RbCdInBr₆ in P312 | DFT-PBEsol | theoretical smallest direct gap: 2.688 eV
TiSi₂C₃ in P3m1 | DFT-PBEsol | bulk modulus: 200 GPa
Pb₃S₂Se in Immm | DFT-r2SCAN (remark: without LO-TO splitting) | highest zone-center phonon: 202 cm⁻¹
Ba2PbF6 in Immm | DFT-r2SCAN | lattice constant a: 4.324 Å | lattice constant b: 6.103 Å | lattice constant c: 12.92 Å | density: 5.806 g/cm³ | mean distance to the nearest neighbour: 2.601 Å
Ge3SnS2Se2 in Cmmm | DFT-PBEsol | formation energy: -0.27 eV per atom
Ca₃CdO₄ in Cmmm | DFT-r2SCAN | density: 4.547 g/cm³ | mean distance to the nearest neighbour: 2.373 Å | lattice constant a: 6.716 Å | lattice constant b: 9.538 Å | lattice constant c: 3.383 Å | mean distance from Ca to its 6 nearest neighbours: 2.378 Å
Ga₃AlSb₄ in Amm2, +2.4% [001] uniaxial strain | SOGGA | theoretical smallest direct gap: 0.152 eV
ScPdZn in Cmcm | DFT-PBEsol | phonon-limited resistivity at 300 K: 17.3 μΩ cm